Simulation summary

Crystal & Method & Remark & Thermochemical threshold energy at 0 K [eV] \\
\hline
electron-impact dissociative attachment of IrCl(OH) gas forming Ir(OH) and Cl⁻ & CCSD(T)//ωB97X-D3(BJ) & not checked against measurements & 0.44 \\